r²SCAN run on TaH2 in Pnma, No. 62 finished: calculated electronic band gap = 0.00 eV